Calculated properties

When the band of the symmetric Si-O stretch of O bonded to C and Si (mixed with the skeletal bend at Si bonded to C and three O; one mode per cell) at the reacting site after the step O-H* + SiPh(OMe)3 → O-SiPh(OMe)2* + MeOH on SiO$_2$(101) (α-cristobalite, 4.9 single silanols/nm²) (1.6 nm² cell) is calculated with DFT-PBEsol (remark: not checked against measurements; another conformer than in r2SCAN+rVV10; the product may have lower forms; rough, from few k-points), the infrared intensity per cell, sum of the two in-plane polarizations is 170 km/mol.